Simulation summary

- orthorhombic FeAm3O6 [Cmc21]: r²SCAN+U shifted to the HSE06 gap refractive index along the a axis at 589 nm 3.04, refractive index n along [010] at λ = 589 nm 2.89, refractive index along the c axis at 589 nm 3.09
- LaRu2Zn2B [P4/mmm]: r²SCAN minimum ruthenium–boron bond distance d_min 2.10 Å, minimum ruthenium–zinc bond distance d_min 2.56 Å, minimum lanthanum–boron bond distance d_min 2.78 Å
- tetragonal Cu5AuGe2 [I4/mmm]: r²SCAN ε′(633 nm) -14, absorptive part ε_2 of the complex permittivity for 633 nm light 6.2
- cubic Rh7Pt [Fm-3m]: r²SCAN second-order elastic constant C11 438 GPa, second-order elastic constant C12 205 GPa, second-order elastic constant C44 184 GPa
- hexagonal Ta2Fe3Ge [P63/mmc]: r²SCAN shear modulus G 105 GPa, Young's modulus (Y) 266 GPa, Poisson's ratio (μ) 0.27, volumetric mass density 12.2 g cm⁻³, B 190 GPa, A_U 0.23
- orthorhombic Cu2CrF6 [Pnnm]: HSE largest sphere-integrated Cr moment magnitude 2.45 Bohr magnetons, largest sphere-integrated Cu moment magnitude 0.44 Bohr magnetons
- triclinic LaBi6O4(PO4)4 [P-1]: r²SCAN second-order elastic constant C44 49.4 GPa, second-order elastic constant C55 37.6 GPa, second-order elastic constant C66 31.3 GPa, second-order elastic constant C14 -8.0 GPa, second-order elastic constant C15 -14.7 GPa, second-order elastic constant C16 -0.7 GPa
- monoclinic Na2CdSi2S6 [Cc]: r²SCAN E_g (r2SCAN, no SOC) 3.54 eV
- tetragonal CoZn4 [I4/m]: r²SCAN hyperbolic spectral bandwidth Δ(ħω) 0.00 eV, mean ε2 over 800–2500 nm (interband only, no Drude term) 31
- monoclinic KCaGeCl5 [C2/c]: r²SCAN+rVV10 minimum germanium–chlorine bond distance d_min 2.39 Å, minimum calcium–chlorine bond distance d_min 2.70 Å, minimum potassium–chlorine bond distance d_min 3.10 Å
- trigonal LiRhSe2 [P-3m1]: r²SCAN minimum rhodium–selenium bond distance d_min 2.52 Å, minimum lithium–selenium bond distance d_min 2.74 Å
- tetragonal AgBi4F13 [I-4]: r²SCAN shifted to the HSE06 gap + spin-orbit coupling photon energy at which the direct absorption coefficient reaches 1 μm⁻¹ 4.87 eV, computed absorption onset energy minus bandgap 0.04 eV, photon energy at which the direct absorption coefficient reaches 10 μm⁻¹ 6.51 eV, α_direct at λ = 589 nm 0.00 per μm, limiting efficiency of a 0.5-micrometre-thick solar cell based on the direct absorption spectrum 0.0 %
- monoclinic Ba6AsP2N [P21/c]: r²SCAN+rVV10 second-order elastic constant C11 47.1 GPa, second-order elastic constant C12 30.1 GPa, second-order elastic constant C13 25.8 GPa, second-order elastic constant C22 66.9 GPa, second-order elastic constant C23 24.5 GPa, second-order elastic constant C33 42.0 GPa
- rhombohedral rubidium hexafluorobismuthate (RbBiF6) [R-3]: HSE computed smallest direct gap 5.43 eV, computed E_g^SOC 5.35 eV, computed lowest direct bandgap including spin-orbit interaction 5.47 eV
- orthorhombic Y2Ag3Al5 [Ibam]: r²SCAN Y 4d electron count per atom (filled states) 2.1, occupied Y 4d band center relative to the Fermi level -1.97 eV, Ag 4d electron count per atom (filled states) 9.7, occupied Ag 4d band center relative to the Fermi level -5.89 eV, Al 3p electron count per atom (filled states) 2.4, occupied Al 3p band center relative to the Fermi level -3.00 eV
- orthorhombic Tl3GaBr6 [Cmc21]: r²SCAN+rVV10 Tl 6s electron count per atom (filled states) 1.9, VBM-referenced center of mass of the occupied Tl 6s partial DOS -3.32 eV, Tl 6p electron count per atom (filled states) 0.8, Ga 4s electron count per atom (filled states) 0.9, VBM-referenced center of mass of the occupied Ga 4s partial DOS -7.83 eV, Ga 4p electron count per atom (filled states) 1.6